We ran r²SCAN on Co₂GaAl (No. 225) and found that its mass density is 7.73 g/cm³, its signed distance to the hull of all other phases (positive above) is 2 meV/atom, its atomization energy per atom is 4.32 eV per atom and its electronic density of states at the Fermi level N(E_F) is 0.21 per eV per atom.

When Li₂ScZrPd₂ (No. 99) is calculated with a learned potential, on a structure that the potential relaxed and DFT didn't, the mean atomic volume of the structure optimised with a machine-learned potential and not with DFT is 17.08 Å³ per atom, the energy of formation ΔE_f from a machine-learned interatomic potential at the geometry optimized with that potential rather than DFT is -0.440 eV per atom and the MLP-predicted formation energy with respect to competing phases for a structure relaxed by the MLP only, without DFT is 105 meV/atom.

When Na₂Zn₇Sn₂As₈ (No. 6) is calculated with HSE, the theoretical lowest direct bandgap is 0.34 eV.

When Nb₅Pb₂Te₂ (No. 139) is calculated with r2SCAN+rVV10, the ΔE_f is -0.20 eV per atom.